Computed values

compound & symmetry & system & method & remark & result \\
\hline
lanthanum platinum borocarbide (LaPt$_{2}$B$_{2}$C) & I4/mmm & (100) surface plane, 9.6 Å thick film & r2SCAN+SOC & - & average DOS within approximately ±0.2 eV of the Fermi level 0.366 states/eV per atom \\
Sr4IrAu & P4/mmm & - & GGA-PBEsol & without LO-TO splitting & maximum zone-center phonon frequency (no LO-TO splitting) 152 cm⁻¹ \\